DFT results

crystal & system & method & remark & initial-state contribution to the O 1s binding energy shift from the average over O atoms in the defect-free film [eV] & initial-state O 1s core-level shift (CLS) from the same atom's binding energy in the pristine structure [eV] \\
\hline
amorphous InGaZnO4 (cooled at 270 K/ps) & O atom (bonded to 2 In and 1 Ga; 3.19 Å from the defect) at an O vacancy with one H 2.3 Å away (charge -1; as H on metal; the missing O was bonded to 2 In and 2 Zn; the metals nearest to the vacant site are Zn at 1.6 Å, In at 1.8 Å, Zn at 1.9 Å, In at 2.3 Å and Ga at 3.4 Å) & r2SCAN meta-GGA & not checked against measurements; a learned potential made the glass; it may ionize in a larger cell; metals trap two of the electrons, and in HSE06 such forms are almost never as stable as charge +1; without the cell's charged background, about 0.2 eV higher per unit of positive charge; with the core hole its sign may differ & -0.73 & 0.07 \\
amorphous indium-gallium oxide (1:2 In:Ga) & O atom (bonded to 1 In and 2 Ga; 2.69 Å from the defect) at an O vacancy holding one H (charge -1; as H on metal; the missing O was bonded to 3 Ga; nearest metals Ga at 1.6 Å, In at 2.2 Å, Ga at 2.3 Å, Ga at 2.9 Å and Ga at 3.4 Å) & r2SCAN meta-GGA & not checked against measurements; a learned potential made the glass; metals trap two of the electrons, and in HSE06 such forms are almost never as stable as charge +1; without the cell's charged background, about 0.2 eV higher per unit of positive charge; with the core hole its sign may differ & -0.48 & -0.02 \\
amorphous InGaZnO_x (In/Ga/Zn molar ratio 1/4/1) & O atom (bonded to 1 In and 2 Ga; to 2 Ga without the defect; 3.13 Å from the defect) at an O vacancy holding one H (charge -1; as H on metal; the missing O was bonded to 3 Ga; nearest metals Ga at 1.5 Å, Ga at 2.1 Å, Ga at 2.4 Å, Ga at 3.7 Å and Ga at 3.8 Å) & r2SCAN meta-GGA & not checked against measurements; a learned potential made the glass; metals trap two of the electrons, and in HSE06 such forms are almost never as stable as charge +1; without the cell's charged background, about 0.2 eV higher per unit of positive charge; with the core hole its sign may differ & -0.48 & -0.36 \\
amorphous In-Ga-Zn oxide (In:Ga:Zn = 1:3:2) & O atom (bonded to 2 In, 1 Ga and 1 Zn; 2.91 Å from the defect) at interstitial H (charge -1; as a hydroxyl; nearest metals Zn at 2.3 Å, Zn at 2.4 Å, Ga at 2.6 Å, In at 2.6 Å and In at 3.0 Å) & r2SCAN meta-GGA & not checked against measurements; a learned potential made the glass; metals trap two of the electrons, and in HSE06 such forms are almost never as stable as charge +1; without the cell's charged background, about 0.2 eV higher per unit of positive charge; with the core hole its sign may differ & -0.48 & -0.25 \\
non-crystalline Ga2O3 & O atom (bonded to 3 Ga; 3.41 Å from the defect) at interstitial H (charge +1; as a hydroxyl; nearest metals Ga at 2.3 Å, Ga at 2.4 Å, Ga at 2.4 Å, Ga at 2.5 Å and Ga at 2.9 Å) & r2SCAN meta-GGA & not checked against measurements; a learned potential made the glass; without the cell's charged background, about 0.2 eV higher per unit of positive charge; with the core hole its sign may differ & 0.33 & 0.15 \\
amorphous InGaZnO_x (In/Ga/Zn molar ratio 3/2/1) & O atom (bonded to 4 In; 2.63 Å from the defect) at an O vacancy holding two H (charge 0; as two H on metals; the missing O was bonded to 3 In and 1 Ga; nearest metals In at 2.1 Å, Ga at 2.2 Å, In at 2.4 Å, In at 2.4 Å and Ga at 3.7 Å) & r2SCAN meta-GGA & not checked against measurements; a learned potential made the glass; with the core hole its sign may differ & -0.23 & -0.17 \\
amorphous gallium-zinc oxide (1:5 Ga:Zn) & O atom (bonded to 1 Ga and 2 Zn; 3.37 Å from the defect) at an O vacancy (charge +2; the missing O was bonded to 1 Ga and 2 Zn; nearest metals Zn at 2.2 Å, Zn at 2.3 Å, Ga at 2.7 Å, Ga at 3.1 Å and Zn at 3.3 Å) & r2SCAN meta-GGA & not checked against measurements; a learned potential made the glass; includes a lasting rearrangement of the glass; without the cell's charged background, about 0.2 eV higher per unit of positive charge; with the core hole its sign may differ & 0.08 & 0.18 \\